First-principles data

Calculations on the (114) face of mixed-valence perovskite CsAuI3 with r2SCAN+rVV10 (remark: may be polar) yield a γ_surf of 0.27 J m-2.
With r²SCAN, we obtain for RbAlP2 (P212121, no. 19) a V/N of 26.3 Å^3/atom.